Formula; Space group; System; Method; E_vac − E_VBM [eV]
vacancy-ordered double perovskite cesium platinum iodide; -; (111) surface plane, 6.5 Å film; GGA-PBE; 5.4
La3YO6; P3m1; (11-20) surface, 5.8 Å film; GGA-PBE; 3.7
C2HfSi; -; (11-20) surface slab, about 10 Å thick (on the ordered crystal's own axes), with V for the outermost Hf; GGA-PBEsol; 4.5
niningerite (magnesium sulfide); -; (110) surface plane, 5.5 Å film; PBE+D3(BJ); 4.7